DFT results

alpha-Al2O3 [#167], V_Al-Si_Al pair, q = 0, S = 1, approximate C1 symmetry by PBEsol on HSE06 geometries → summed spin population Σρ(Al) -0.01 electrons, summed spin population Σρ(O) 2.01 electrons, summed spin population Σρ(Si) 0.00 electrons
AlN, point defect V_N, q = -2, S = 1/2, approximate Cs symmetry by PBEsol on HSE06 geometries → summed spin population Σρ(Al) 0.71 electrons, summed spin population Σρ(N) 0.29 electrons